{"compound": "interstitial W atom in hydrogenated amorphous carbon (a-C:H) containing 36 at.% H", "system": "charge state 0, ground-state site in each structural model, averaged over models", "method": "r2SCAN+rVV10 on r2SCAN geometries", "remark": "not checked against measurements; the glass is a bond-switching model; the glass settled further in some cells; an electronic state is unsure", "formation energy in the W-rich limit (bulk W reference) [eV]": 2.96, "formation energy with μ_W set to the energy of an isolated W atom [eV]": -5.39}
{"compound": "OH-terminated amorphous SiO2 (4.1 OH nm⁻²)", "system": "band of the Si-O stretch of O bonded to Hf and Si (the lower in wavenumber of 2 such; 3 modes per cell) at the reacting site after the step O-H* + (O)2Hf(NEtMe)2* → (O)3Hf(NEtMe)* + HNEtMe (earlier: Hf(NEtMe)4 binds at O-H and loses NEtMe as HNEtMe, then the grafted group loses NEtMe as HNEtMe to another O-H), supercell cross-section 1.5 nm²", "method": "rev-vdW-DF2", "remark": "not checked against measurements; one small patch, and a learned potential made the glass; the product may have lower forms", "integrated IR absorption intensity per cell, polarised along the surface normal [km/mol]": 130}
{"compound": "silicon (100)-(2×1) with a single fluorine on each dimer atom", "system": "etch step (*Si)SiF3 + Br(g) → *Si• + SiBrF3(g) (Br• breaking the last Si-Si back bond; once the site has reacted with 2 F2), 1.18 nm^2 surface supercell", "method": "rev-vdW-DF2//r2SCAN+rVV10", "remark": "not checked against measurements; without the halogen atom's spin-orbit coupling", "adsorption energy before reaction (negative if bound) [eV]": -0.18, "ΔE_r from isolated reactants to desorbed products [eV]": -1.75}
{"compound": "4H-SiC", "space_group": "P63mc", "system": "P on C's site next to vanadium (V, which isn't a vacancy) on Si's site, in its lowest form at each charge", "method": "r2SCAN", "remark": "not checked against measurements", "relaxation volume of the defect with charge +1, electron chemical potential at the VBM [Å^3]": 13.5, "relaxation volume ΔV_rel of the +1 charge state, Fermi energy at the conduction band edge [Å^3]": 13.8, "slope of defect formation energy vs. (001) biaxial tensile strain, charge state +1, Fermi level at VBM [meV/%]": -503, "minimum ∂E_form/∂ε over orientations, uniaxial tension along [100] with lateral relaxation, charge state +1, Fermi level at E_v [meV/%]": -202, "formation energy change per unit tensile strain under [100] uniaxial stress, highest value over orientations, q = +1, E_F at the valence band maximum [meV/%]": -200}